Within PBEsol, diffusion of the interstitial O along the Σ5 (310)[001] symmetric tilt grain boundary in L12 Al3Sc (remark: not checked against measurements) is found to have an E_segr vs the same defect in bulk Al3Sc (<0 = bound) of -0.85 eV.